DFT results

| Compound | Symmetry | Method | Volume [Å³/atom] |
|---|---|---|---|
| Pr4Sc5Rh7O24 | P2_1/c | r2SCAN | 11.4 |
| HfAl5 | P4/mmm | r2SCAN | 16.6 |
| PdTeS | Cc | r2SCAN+rVV10 | 21.4 |
| K3Cd2F7 | Cmc2_1 | r2SCAN | 17.2 |
| Nb2Mo2O11 | C2 | r2SCAN+rVV10 | 14.0 |
| Pd2CuGa | I4/mmm | r2SCAN | 13.7 |
| Pb2(BO3)I | P321 | r2SCAN | 22.8 |
| BaCdSbH | P3m1 | r2SCAN | 26.1 |